Calculated properties

- tetragonal Cr2NdAsO in I4_1/amd, double counting: fixed, kelvin: 600: PBEsol+DMFT at 600 K with a fixed double counting (remark: 4f levels left out) percentage of magnetic-ion-derived states at the poorer edge of the DMFT gap Eg, reported as 0 if Eg is zero or set by a wide band 0.0 %